With HSE06 ΔSCF on r2SCAN+rVV10 geometries, we obtain for a surface O atom (bonded to 2 Al, and to Al of the adsorbate; accepting an H bond from O; level with the adsorbate-free surface's top heavy atom) beside the adsorbed product of the step O-AlMe2* + H2O2 → O-AlMe(OMe)* + H2O (earlier: AlMe3 monomer binds at O-H and loses Me as CH4) on hydroxylated α-Al2O3(0001) termination with 15.3 μ-OH/nm² (surface coverage 0.73 nm⁻²) (remark: its lab check passed, but had no case like this; the product may have lower forms) a binding energy E_b of the oxygen 1s level with respect to the vacuum level of the surface without adsorbates (calibrated to one measured line) of 534.04 eV and a XPS chemical shift of O 1s from the substrate component of -0.11 eV.

Calculations on In_Ge–Vac_Ge in Ge (at the measured lattice, charge 0, spin 1/2, about C2h symmetry, nucleus: Ge with 3 Ge at 2.46 to 2.50 Å and 1 In at 2.87 Å, with the most spin, mean of 2 alike) with DD-PBE0 on HSE06 geometries (remark: probably depends on the cell's size; sensitive to the k-mesh; rough, as it's sensitive to the k-mesh; the isotropic part lacks core polarization) yield an isotropic ⁷³Ge hyperfine constant of -66.8 MHz and a ⁷³Ge anisotropic hf coupling A_aniso (A∥ = A_iso + 2A_aniso) of -4.91 MHz.

With LAK on r2SCAN geometries, we obtain for an H atom (neighbours Ga at 1.65 Å (which has 3 O), In at 1.95 Å (5 O); nearest O at 2.58 and 2.62 Å) at an O vacancy with one H 3.0 Å away (charge 0; as H on metal; the missing O was bonded to 2 In, 1 Ga and 1 Zn; the metals nearest to the vacant site are In at 1.9 Å, In at 2.0 Å, In at 2.6 Å, In at 2.9 Å and In at 3.4 Å) in amorphous In-Ga-Zn oxide (In:Ga:Zn = 2:3:1) (remark: not checked against measurements; a learned potential made the glass; the structure isn't a minimum in HSE06; this form is never the stable one in HSE06) a ¹H a_iso of 14.1 MHz, a ¹H HFCC (smallest-magnitude principal component) of 12.5 MHz, a ¹H hyperfine coupling tensor principal component (intermediate in magnitude) of 13.0 MHz and a ¹H A-tensor principal value (largest by absolute value) of 16.8 MHz.

Calculations on Ti_Hf–N_i in m-HfO2 (charge state +2, total spin 1/2, approximate point group C1) with r2SCAN on HSE06 geometries yield a total spin population on the Hf atoms of 0.02 electrons, a total spin population on the N atoms of 0.66 electrons, a total spin population on the O atoms of 0.31 electrons and a total spin population on the Ti atoms of 0.01 electrons.

Calculations on the reaction IrO(MeCp)* → IrO* + (MeCp)* on Ir(100) with harmonic transition-state theory on optB88-vdW//rev-vdW-DF2 (remark: the same calculation in rev-vdW-DF2 missed its lab check on barriers) yield a lg(k_rev/s⁻¹) at 300 °C, site-normalised, unit coverages of -1.3.

Calculations on C_i–O_i in 4H-SiC in P63mc, hexagonal (overall spin moment 1 μB when the defect charge is +1, 0 μB when it is 0) with r2SCAN (remark: such energies were too low in their lab check) yield a vertical PL energy, conduction band electron captured by the defect at q = +1 of 0.38 eV, a vertical photoionization energy for electron emission from charge state 0 of 1.82 eV, a vertical optical emission energy, defect to valence band, charge 0 before capture of 0.79 eV and an optical ionization energy (vertical) for hole detrapping from charge +1 of 2.23 eV.

Calculations on hexafluorobutadiene adsorbed on Si(100)-(2×1), with one F on each dimer atom (coverage 0.85 per nm², reacted: split into C4F5 (on Si) and F (on Si), 1 C-F bond opened) with r2SCAN+rVV10 (remark: not checked against measurements; other products may be lower) yield a reaction energy for chemisorption from the gas, with reaction at the surface (negative = exothermic) of -3.00 eV.

With HSE06 band edges on the r2SCAN+rVV10 line-up, we obtain for a ferroelectric o-phase (Pca21) Hf0.5Zr0.5O2 (111) layer between two grounded Ru (0001) contacts (6 cation planes thick, ordered alloy, hcp Ru strained to fit the film, abrupt single-domain model, polarization counted from cubic fluorite, with Zn in place of all the outermost cations and 1 O removed for each outermost cation at its top interface, polarized away from the top interface) (remark: this method missed its lab check) an electron Schottky barrier height with polarization pointing away from the interface of 3.38 eV, an electron SBH at the interface on the head side of the polarization vector of 2.40 eV, a hole SBH at the interface on the tail side of the polarization vector of 2.35 eV and a hole barrier height for polarization directed toward the interface of 3.33 eV.

With r2SCAN, we obtain for polar orthorhombic (Pca21) Hf0.5Zr0.5O2 with Sc on 12.5% of the cation sites and compensating vacancies on 3.12% of the O sites ((001) film at 0% biaxial strain, one quasi-random Hf14Zr14Sc4O62 cell, uniform polarization reversal through the tetragonal structure) (remark: the same calculation in r2SCAN+rVV10 missed its lab check; real films switch at far lower fields) a homogeneous-switching coercive field from the path's steepest slope, forward of 6.3 MV/cm and a backward intrinsic coercive field (maximum-slope estimate from the switching path) of 5.6 MV/cm.

Calculations on Cl transfer to the surface (Si2Cl6* → SiCl2SiCl3* + Cl*) on the Si-terminated C54-TiSi2(111) slab with a preadsorbed Si adlayer of 8.8 atoms nm⁻² (1.36 nm² of surface per periodic cell) with optB88-vdW//rev-vdW-DF2 (remark: not checked against measurements) yield a surface reaction energy ΔE, each adsorbate in its own cell of -0.59 eV.

Calculations on the reaction AlH(CH3)2Cl* → Al(CH3)2Cl* + H* on Al-terminated Ni2Al3(10-11) with r2SCAN+rVV10//rev-vdW-DF2 (remark: this method puts whole depositions too far uphill) yield a surface reaction energy ΔE, each adsorbate in its own cell of -0.04 eV.

Calculations on the aqueous conversion of [Fe(C2H8N2)(OH)(H2O)3]⁺ (distorted octahedral, quintet, ligand bound by 2 amine N) to [Fe(C2H8N2)(OH)(H2O)]⁺ (tetrahedral, quintet, ligand bound by 2 amine N) (balanced by liquid water; ligand, in any protonation state: ethylenediamine) with ωB97M-V/SMD//B3LYP-D4 with no outer waters (remark: not checked against measurements) yield a standard ΔG at 25 °C of 7.4 kJ/mol.

With ωB97M-V/C-PCM//B3LYP-D4, we obtain for the aqueous cleavage of the Ge-O bond of GeH(GeH3)2-OH (a cluster model of germanium) by acid hydrolysis with H3O⁺ (3 further explicit waters, etchant at 1 mol/L, associative path) (remark: this method missed its lab check) a G(reactant complex) − G(separated reactants) at 25 °C of 24.6 kJ/mol, a ΔG(INT) vs. separated reactants (adduct, 25 °C) of 17.5 kJ/mol and a relative Gibbs energy of the post-reaction complex (25 °C, separated reactants as zero) of 26.1 kJ/mol.

With ωB97M-V//ωB97X-D3(BJ), we obtain for the reaction of Sn(CH3)3Cl with HCl to form Sn(CH3)2Cl2 and CH4 in the gas phase (remark: this method missed its lab check on activation energies) an enthalpy of the singlet transition state relative to the separated reactants at 298 K of 82.5 kJ/mol.

With rev-vdW-DF2, we obtain for CFO on O/Ru(0001) at an O precoverage of 9.8 atoms/nm² (1.02 nm² of surface per periodic cell) (remark: this method missed its lab check on clean surfaces; an adsorbed state may be short-lived) a shift in adsorption energy vs. the clean surface (positive if weaker) of 0.58 eV.

Calculations on the point defect Cr_La in A-La2O3 (charge -1, spin 2, about C1 symmetry, nucleus: La with 7 O at 2.34 to 2.80 Å, 4.03 Å from the atom with the most spin) with HSE06 (remark: hardly checked against measurements for such a metal; the isotropic part lacks core polarization) yield a lanthanum-139 principal hyperfine constant closest to zero of 1.32 MHz, an intermediate-magnitude principal value of the ¹³⁹La hyperfine tensor of 1.52 MHz and a ¹³⁹La A-tensor principal component (largest in magnitude) of 2.19 MHz.